Computed values

Au₂Zn₃ (#43) was studied in DFT-PBEsol, where its D(E) averaged from about 0.2 eV below to about 0.2 eV above E_F equals 0.251 states/eV per atom.
CsMnVCl₆ (#149) was studied in DFT (r2SCAN), where its length of lattice vector a equals 6.398 Å and its cell parameter along the c axis equals 7.865 Å.